First-principles data

Crystal & Space group & System & Functional & Remark & Result \\
\hline
β-gallia & C2/m & substitutional Ti on the Ga site neighboring substitutional Si on the Ga site, charge +1, spin 1/2, on the Ga site with 4 O at a mean 1.84 Å and the Ga site with 6 O at a mean 2.00 Å, about Cs symmetry, nucleus: O with 1 Si at 1.65 Å and 1 Ti at 2.08 Å, 2.08 Å from the atom with the most spin & PBEsol on HSE06 geometries & - & isotropic ¹⁷O hyperfine coupling a -2.06 MHz; axial ¹⁷O hyperfine coupling b (A∥ = a + 2b) -0.20 MHz; quadrupole coupling eQVzz/h of ¹⁷O -3.29 MHz; net spin on the atom (in its Voronoi cell) 0.000 electrons \\
m-zirconium oxide & - & O-site vacancy neighboring substitutional Al on the Zr site, charge 0, spin 1/2, on the O site with 3 Zr at a mean 2.09 Å, about C1 symmetry, nucleus: O with 1 Al at 1.85 Å and 2 Zr at 2.05 to 2.17 Å, 4.1 Å from the atom with the most spin & r²SCAN on HSE06 geometries & in a test radical the isotropic part was over 25% off the all-electron value & isotropic ¹⁷O hyperfine coupling a -8.71 MHz; axial ¹⁷O hyperfine coupling b (A∥ = a + 2b) -1.33 MHz \\
monoclinic HfO2 & P21/c & In on Hf's site next to N on O's site, charge +3, spin 1/2, on the O site with 3 Hf at a mean 2.08 Å, about C1 symmetry, nucleus: O with 4 Hf at 2.11 to 2.26 Å, 2.52 Å from the atom with the most spin & DD-PBE0 on HSE06 geometries & - & isotropic ¹⁷O hyperfine coupling a -9.56 MHz; axial ¹⁷O hyperfine coupling b (A∥ = a + 2b) -3.31 MHz; quadrupole coupling eQVzz/h of ¹⁷O -1.08 MHz; net spin on the atom (in its Voronoi cell) 0.019 electrons \\
alpha-Al2O3 & R-3c & N on O's site next to Y on Al's site, charge 0, spin 1/2, about C1 symmetry, nucleus: O with 4 Al at 1.86 to 1.97 Å, 2.62 Å from the atom with the most spin & DD-PBE0 on HSE06 geometries & - & isotropic ¹⁷O hyperfine coupling a -9.79 MHz; axial ¹⁷O hyperfine coupling b (A∥ = a + 2b) -5.44 MHz; quadrupole coupling eQVzz/h of ¹⁷O 2.45 MHz; net spin on the atom (in its Voronoi cell) 0.029 electrons \\
cubic yttrium(III) oxide & - & substitutional Ca on the Y site neighboring substitutional Ca on the Y site, charge -1, spin 1/2, on the Y site with 6 O at a mean 2.28 Å and the Y site with 6 O at a mean 2.28 Å, about C1 symmetry, nucleus: O with 4 Y at 2.25 to 2.37 Å, 2.89 Å from the atom with the most spin & HSE06 hybrid DFT & this charge is never the stable one & isotropic ¹⁷O hyperfine coupling a -10.4 MHz; axial ¹⁷O hyperfine coupling b (A∥ = a + 2b) -9.64 MHz; quadrupole coupling eQVzz/h of ¹⁷O 1.06 MHz; field-gradient asymmetry η 0.72; net spin on the atom (in its Voronoi cell) 0.054 electrons; net s spin on the atom (in its PAW sphere) 0.002 electrons \\
HZO & Pc & O-site vacancy neighboring substitutional Sc on the Hf site, polar orthorhombic phase, Hf and Zr in alternate (001) planes, charge +2, spin 1/2, on the O site with 2 Hf and 1 Zr at a mean 2.11 Å, about C1 symmetry, nucleus: O with 1 Hf at 2.09 Å and 2 Zr at 2.10 to 2.16 Å, 2.6 Å from the atom with the most spin & DD-PBE0 on HSE06 geometries & - & isotropic ¹⁷O hyperfine coupling a -6.60 MHz; axial ¹⁷O hyperfine coupling b (A∥ = a + 2b) -6.71 MHz; quadrupole coupling eQVzz/h of ¹⁷O 1.06 MHz; net spin on the atom (in its Voronoi cell) 0.037 electrons \\
alpha-quartz silicon dioxide & - & K interstitial defect neighboring substitutional B on the Si site, charge +1, spin 1/2, about C1 symmetry, nucleus: O with 2 Si at 1.60 to 1.62 Å, 2.48 Å from the atom with the most spin & HSE06 hybrid DFT & - & isotropic ¹⁷O hyperfine coupling a -13.9 MHz; axial ¹⁷O hyperfine coupling b (A∥ = a + 2b) -11.0 MHz; quadrupole coupling eQVzz/h of ¹⁷O -4.95 MHz; field-gradient asymmetry η 0.09; net spin on the atom (in its Voronoi cell) 0.058 electrons; net s spin on the atom (in its PAW sphere) 0.002 electrons \\
hafnium orthosilicate & I41/amd & H interstitial defect neighboring substitutional B on the Si site, charge -1, spin 1/2, about C1 symmetry, nucleus: O with 1 B at 1.44 Å and 2 Hf at 2.12 to 2.26 Å, 1.44 Å from the atom with the most spin & HSE06 hybrid DFT & this charge is never the stable one & isotropic ¹⁷O hyperfine coupling a -39.5 MHz; axial ¹⁷O hyperfine coupling b (A∥ = a + 2b) -6.31 MHz; quadrupole coupling eQVzz/h of ¹⁷O -4.22 MHz; field-gradient asymmetry η 0.84; net spin on the atom (in its Voronoi cell) 0.044 electrons; net s spin on the atom (in its PAW sphere) 0.004 electrons \\
zircon (ZrSiO4) & - & H interstitial defect neighboring substitutional Al on the Si site, charge -1, spin 1/2, about C1 symmetry, nucleus: O with 1 Si at 1.61 Å and 2 Zr at 2.17 to 2.19 Å, 2.17 Å from the atom with the most spin & DD-PBE0 on HSE06 geometries & this charge is never the stable one & isotropic ¹⁷O hyperfine coupling a 4.89 MHz; axial ¹⁷O hyperfine coupling b (A∥ = a + 2b) -2.15 MHz; net spin on the atom (in its Voronoi cell) 0.043 electrons \\
wurtzite zinc(II) oxide & - & substitutional N on the O site neighboring substitutional Li on the Zn site, charge -1, spin 1/2, about C3v symmetry, nucleus: O with 4 Zn at 1.96 to 2.02 Å, 3.07 Å from the atom with the most spin, mean of 3 alike & r²SCAN on HSE06 geometries & in a test radical the isotropic part was over 25% off the all-electron value & isotropic ¹⁷O hyperfine coupling a -12.7 MHz; axial ¹⁷O hyperfine coupling b (A∥ = a + 2b) -4.64 MHz \\
tetragonal strontium titanium oxide & I4/mcm & substitutional Ru on the Ti site, charge -1, spin 1/2, about C4h symmetry, nucleus: O with 2 Ti at 1.93 to 1.99 Å and 2 Sr at 2.67 to 2.68 Å, 4.47 Å from the atom with the most spin, mean of 4 alike & DD-PBE0 on HSE06 geometries & some of the distortion may be the host's own & isotropic ¹⁷O hyperfine coupling a -0.46 MHz; axial ¹⁷O hyperfine coupling b (A∥ = a + 2b) -0.62 MHz; quadrupole coupling eQVzz/h of ¹⁷O -1.01 MHz; net spin on the atom (in its Voronoi cell) 0.003 electrons \\
rock-salt magnesia & - & substitutional Ti on the Mg site neighboring substitutional F on the O site, charge +1, spin 1, about C4v symmetry, nucleus: O with 6 Mg at 2.08 to 2.15 Å, 3.62 Å from the atom with the most spin, mean of 4 alike & r²SCAN on HSE06 geometries & in a test radical the isotropic part was over 25% off the all-electron value & isotropic ¹⁷O hyperfine coupling a -0.22 MHz; axial ¹⁷O hyperfine coupling b (A∥ = a + 2b) -0.28 MHz \\
rutile germanium oxide & P42/mnm & substitutional Tc on the Ge site, charge +2, spin 1/2, about D2h symmetry, nucleus: O with 1 Tc at 1.88 Å and 2 Ge at 1.92 to 1.99 Å, 1.88 Å from the atom with the most spin, mean of 4 alike & DD-PBE0 on HSE06 geometries & - & isotropic ¹⁷O hyperfine coupling a 2.36 MHz; axial ¹⁷O hyperfine coupling b (A∥ = a + 2b) -6.45 MHz; quadrupole coupling eQVzz/h of ¹⁷O 2.59 MHz; net spin on the atom (in its Voronoi cell) 0.019 electrons \\
hexagonal lanthanum(III) oxide & P-3m1 & substitutional Ni on the La site, charge -1, spin 1, about C3v symmetry, nucleus: O with 1 Ni at 2.03 Å and 3 La at 2.41 to 2.48 Å, 2.03 Å from the atom with the most spin, mean of 3 alike & r²SCAN on HSE06 geometries & in a test radical the isotropic part was over 25% off the all-electron value & isotropic ¹⁷O hyperfine coupling a -10.5 MHz; axial ¹⁷O hyperfine coupling b (A∥ = a + 2b) -2.72 MHz \\
cassiterite (stannic oxide) & - & substitutional N on the O site neighboring substitutional Al on the Sn site, charge -1, spin 1/2, about C2v symmetry, nucleus: O with 3 Sn at 2.05 to 2.07 Å, 3.22 Å from the atom with the most spin, mean of 2 alike & r²SCAN on HSE06 geometries & in a test radical the isotropic part was over 25% off the all-electron value & isotropic ¹⁷O hyperfine coupling a 2.77 MHz; axial ¹⁷O hyperfine coupling b (A∥ = a + 2b) 0.33 MHz \\
rutile (titania) & - & H interstitial defect neighboring substitutional Al on the Ti site, charge -1, spin 1/2, about C1 symmetry, nucleus: O with 3 Ti at 1.88 to 2.03 Å, 2.03 Å from the atom with the most spin & HSE06 hybrid DFT & - & isotropic ¹⁷O hyperfine coupling a 5.69 MHz; axial ¹⁷O hyperfine coupling b (A∥ = a + 2b) -2.52 MHz; quadrupole coupling eQVzz/h of ¹⁷O 1.35 MHz; field-gradient asymmetry η 0.86; net spin on the atom (in its Voronoi cell) 0.015 electrons; net s spin on the atom (in its PAW sphere) -0.001 electrons \\